DFT results

With GGA-PBEsol, we obtain for the (010) surface plane of orthorhombic Mg2 Ni1 Y1 (space group Cmcm, #63) (9.9 Å film) a density of states within about 0.2 eV of the Fermi level of 0.643 states/eV per atom.
Calculations on a (101̄0)-oriented film of Co1 Sn1 (about 10 Å thick, with Si for the outermost Sn) with r2SCAN meta-GGA (remark: doubtful: the cell isn't fully relaxed) yield a density of states within about 0.2 eV of the Fermi level of 0.658 states/eV per atom, a spin polarisation near the Fermi level of -10.74 % and a largest spin moment on one atom of 1.131 μB.
Calculations on a two-dimensional crystal of monoclinic Pt5 Se7 Te3 (space group Cm, #8) (2 layers) with DFT-LDA yield a density of states within about 0.2 eV of the Fermi level of 0.181 states/eV per atom.
With PBEsol+SOC, we obtain for the (100) surface plane of monoclinic Fe1 Pt1 (space group C2/m, #12) (4.3 Å film) a density of states within about 0.2 eV of the Fermi level of 1.008 states/eV per atom, a largest spin moment on one atom of 2.976 μB and a largest orbital moment on one atom, in size of 0.064 μB.